Calculated properties

| compound | symmetry | functional | result |
|---|---|---|---|
| Cu2SeBr | R3m | rev-vdW-DF2 | theoretical band-gap energy 0.00 eV |
| strontium orthostannate (Sr2SnO4) | Pbam | r²SCAN | atomic volume 14.8 Å^3/atom |